Simulation summary

[rev-vdW-DF2] reaction Al(acac)Cl* → AlCl* + acac* on Al/Cu-terminated θ-CuAl2(101), acac: acetylacetonate (remark: DFT didn't follow the whole path): Al-O distance in the transition state (breaking bond) = 2.42 Å, magnitude of the transition state's imaginary frequency (rigid slab) = 95 cm-1, net Bader charge on the adsorbate in the transition state = -0.77 e, zero-point correction to the forward barrier = -0.04 eV